Calculated properties

1. monoclinic hafnium oxide (space group P21/c), complex formed by carbon at the oxygen position and tin at the hafnium position, charge +2, on the O site with 3 Hf at 2.04 to 2.14 Å, atom: C with 3 O at 1.40 to 1.45 Å, 1 Sn at 2.09 Å and 1 Hf at 2.72 Å, part of the defect: PBEsol ΔSCF on r²SCAN geometries (remark: such values missed their lab check) core-level C 1s binding-energy shift (relative to interstitial C at charge +4) -3.42 eV
2. gas-phase dissociation RhCp(CO)(thf)⁻ (in loosely held pieces) → Rh(CO)(thf)⁻ + Cp, thf: tetrahydrofuran: ωB97M-V//ωB97X-D3(BJ) (remark: not checked against measurements) dissociation energy at 0 K 3.11 eV
3. amorphous In-Zn oxide (In:Zn = 2:1), In atom (neighbours O at 2.08, 2.15, 2.19, 2.25 and 2.61 Å; H at 1.82 Å; nearest metal In at 3.04 Å; 1.82 Å from the defect) at interstitial H (charge -1; as H on metal; nearest metals In at 1.8 Å, In at 1.9 Å, Zn at 2.6 Å, In at 3.2 Å and Zn at 3.5 Å): LAK on r²SCAN geometries (remark: such values missed their lab check, which had only other elements; a learned potential made the glass; usually not the lowest form at this charge) quadrupole coupling C_Q of ¹¹⁵In 315 MHz, field-gradient asymmetry η 0.17
4. the reaction SiH3Cl* → SiH2Cl* + H* on Si-terminated NbSi2(10-12) precovered with 7.8 CH3O per nm², 1.53 nm² cell: optB88-vdW//rev-vdW-DF2 (remark: the same calculation in rev-vdW-DF2 missed its lab check on clean surfaces' barriers; the surface itself rearranges; the layer rearranges into a higher form than its reference, and a lower one may exist; the barrier may be far too high, as the top wasn't joined to the reactant; no saddle, as the path falls straight to the products) energy of the proposed path's top above the separately adsorbed products 0.72 eV, energy of the proposed path's top relative to the gas-phase reactant 0.63 eV
5. rhombohedral antimony (Sb) (space group R-3m), cleavage along the (01-12) plane, A7 crystal structure, cut where the interlayer distance is 2.92 Å: PBEsol on rescaled r²SCAN geometries (remark: not checked against measurements) rigid work of separation (both faces together, unrelaxed) 0.968 J/m², peak traction (in rigid separation, estimated at r2SCAN's peak opening) 7.42 GPa
6. cubic intermetallic OsAl (space group Pm-3m), indium at the aluminum position: RPBE on r²SCAN geometries (remark: not checked against measurements) solution energy (against bulk In and bulk Al) 2.65 eV
7. cubic intermetallic RuTi (space group Pm-3m), magnesium at the ruthenium position: optB86b-vdW on r²SCAN geometries (remark: not checked against measurements) solution energy (against bulk Mg and bulk Ru) 2.20 eV
8. a-CaMgSi2O6, one Ar atom, solute at rest in its lowest-energy site in one amorphous cell, centred 2.42 Å from the nearest atom of the solute-free host, minimum solute–host separation r(Ar–O) = 2.70 Å: r²SCAN+rVV10 (remark: a learned potential made the glass) Bader charge of Ar -0.01 e, largest displacement of an atom of the glass 0.49 Å, strain energy of the glass 0.33 eV
9. a bilayer of H-WSTe (S-W-Te from the bottom) in AbA CaC stacking, sites lettered from the bottom, anions in capitals: HSE06 on r²SCAN+rVV10 geometries (remark: not checked against measurements) valence band maximum relative to the vacuum above (at Γ) -3.182 eV, share of the valence band maximum on layer 1 from the bottom 98 %, share of the valence band maximum on layer 2 from the bottom 2 %, conduction band minimum relative to the vacuum above (at K) -2.910 eV, share of the conduction band minimum on layer 1 from the bottom 0.00 %, share of the conduction band minimum on layer 2 from the bottom 100 %
10. hexagonal Ta2AlC (tantalum aluminum carbide) (space group P63/mmc), scandium at the aluminum position: PBEsol on r²SCAN geometries (remark: not checked against measurements) solution energy (against bulk Sc and bulk Al) 0.71 eV
11. Gd-doped antipolar orthorhombic Pbca Hf0.25Zr0.75O2 with 12.5% Gd on the cation sites and 3.12% charge-compensating O vacancies on the O sites, relaxed lattice parameters and positions (zero stress), one Zr21Hf7Gd4O62 SQS, no configurational averaging: HSE06 on r²SCAN+rVV10 geometries (remark: not checked against measurements; the polar phase is strongly distorted; a more distorted form of the stress-free polar phase is lower; 4f levels left out) highest filled level relative to the polar Pca21 phase's (aligned at the anions) -0.14 eV, lowest empty level relative to the polar Pca21 phase's (aligned at the anions) -0.08 eV
12. freestanding Hf0.5Zr0.5O2 membrane with (111) faces and 6 cation layers, derived from the polar oIII polymorph (Pca2_1), polar axis c, Hf and Zr in alternate planes, with 1 × (OH⁻ added on the positive face and H⁺ added on the negative face), doped with 1 Ge for Hf per 45 Å² cell, dopants in the outermost cation layer at the polarization's positive face: PBEsol on r²SCAN+rVV10 geometries (remark: the same calculation in r2SCAN+rVV10 missed its lab check) segregation energy from the film's middle (negative if favorable) -0.746 eV per Ge
13. a-InGaZnO4 model prepared by cooling at 3 K/ps, O atom (neighbours Ga at 1.83 Å (which has 4 O), Ga at 1.84 Å (4 O), In at 2.33 Å (4 O); 3.62 Å from the defect) at an O vacancy (charge 0; the missing O was bonded to 1 In, 1 Ga and 1 Zn; nearest metals Zn at 1.5 Å, In at 1.6 Å, Ga at 2.6 Å, Ga at 3.3 Å and In at 3.7 Å), 1 eV smearing, energy calibration from the experimental ZnO peak position: LAK with a full core hole on r²SCAN geometries (remark: not checked against measurements; a learned potential made the glass) peak cross-section of the O K-edge absorption (1st of 3 peaks) 1.07 Mb, peak cross-section of the O K-edge absorption (2nd of 3 peaks) 0.69 Mb, peak cross-section of the O K-edge absorption (3rd of 3 peaks) 0.52 Mb
14. the product complex of the gas-phase protolysis IrF6 + PH3 → Ir(PH2)F5 + HF, quartet: ωB97X-D3(BJ) H-F distance (bond that the reaction forms) 0.96 Å, H-F Mayer bond order (bond that the reaction forms) 0.85
15. bare wurtzite ZnO(10-10), reaction SiCl3* → SiCl2* + Cl* (further dissociation; following Si2Cl6 → SiCl3* + SiCl3*; the grafted Si is bonded to one O of the surface; SiCl3 = trichlorosilyl), 1.34 nm² cell: transition-state theory on ωB97M-V//r²SCAN+rVV10 (remark: not checked against measurements) log10 of the rate constant of crossing the barrier in s⁻¹ (100 °C) 6.6, log10 of the rate constant of crossing the barrier in s⁻¹ (200 °C) 7.8, log10 of the rate constant of crossing the barrier in s⁻¹ (300 °C) 8.6, log10 of the rate constant of crossing the barrier in s⁻¹ (400 °C) 9.2
16. Br-modified Si(100) (5.1 Br atoms/nm² added to the clean p(2×2) buckled-dimer surface), recoil ejection of SiBr from the surface, entire SiBr fragment knocked perpendicularly away from the surface, initially held by 3 Si–Si bonds with its Si atom 2.10 Å lower than the highest atom, lateral cell area 1.18 nm², 0 K: r²SCAN molecular dynamics (remark: this method missed its lab check on differences between elements' cohesive energies; a weaker kick already tears the group apart; the threshold for a recoil of one of its atoms alone could be quite different) threshold recoil energy 16.7 eV, ratio of the threshold recoil energy to the frozen-atom removal energy 2.74
17. Ge(100)-(2×1), with one OH and one H on each dimer, and every OH on the same side of the row, C atom (in C2H6In; bonded to 3 H and In; one of 2 alike) of the adsorbed product of the step O-H* + InMe3 → O-InMe2* + CH4, coverage 0.78 per nm²: r²SCAN on r²SCAN+rVV10 geometries (remark: the product may have lower forms) Bader charge of C (ground state) -0.32 e, Bader charge of C (with the core hole, counting its charge) -1.19 e, adsorbate's gain of Bader electrons with the core hole (which overstates the charge transfer) 0.13
18. (101) facet of SiO2 (α-cristobalite) terminated by NH2 at an areal density of 4.9 nm⁻², band of the symmetric N-H stretch of weakly hydrogen-bonded NH2 bonded to Si (the higher in wavenumber of 2 such; 3 modes per cell) at the reacting site before the step N-H* + HfCl4 → N-HfCl3* + HCl, 1.6 nm² per periodic cell: rev-vdW-DF2 (remark: not checked against measurements; one of several forms of this termination) infrared intensity (per cell, field normal to the surface) 0.2 km/mol
19. gas-phase ligand exchange WH2Cp2 + Al(C2H5)3 → WH(C2H5)Cp2 + AlH(C2H5)2: r²SCAN-D4//ωB97X-D3(BJ) (remark: not checked against measurements) reaction enthalpy at 298 K 64.7 kJ/mol
20. Ru(0001) surface reaction Ru(cymene)(chd)* → Ru(cyclo[C(C(CH3)2)CHCHC(CH3)CHCH])(chd)* + H* in the presence of 5.7 CO per nm², 1.59 nm² cell, chd: 1,3-cyclohexadiene, cymene: p-cymene: optB88-vdW//rev-vdW-DF2 (remark: the same calculation in rev-vdW-DF2 missed its lab check on clean surfaces' barriers) activation barrier from the adsorbed reactant 0.68 eV, energy of the transition state less that on the clean surface, both relative to the gas 0.04 eV
21. the fourth intermediate in the aqueous cleavage of the Ge-N bond of GeF3-NH2 (a cluster model of the oxidised surface of a nitride of Ge) by F⁻, 3 further explicit waters, etchant at 1 mol/L, associative path; at this point: adduct: B3LYP-D4/C-PCM Ge-N distance (bond to the leaving group) 2.033 Å, Ge-O distance (new bond) 1.842 Å, angle between the new bond and the bond to the leaving group 179 degrees
22. Ge on W's site in amorphous Ru46W28N26, mean over sites: RPBE on r²SCAN geometries (remark: not checked against measurements; a learned potential made the glass; only 2 sites gave a value) substitution energy (against bulk Ge and bulk W) 1.26 eV
23. oxygen vacancy near the GeO2/Ge(111) interface, distance to interface 1 = 2.3 Å, in a-GeO2, Ge coordination number 2: HSE06 hybrid DFT (remark: one site in one model; this method missed its lab check) effective correlation energy U (charge +1) -0.44 eV
24. gas-phase dissociative electron attachment e⁻ + MgCp(vinyl) → MgCp⁻ + C2H3: ωB97M-V//ωB97X-D3(BJ) (remark: not checked against measurements) thermochemical threshold energy at 0 K 2.15 eV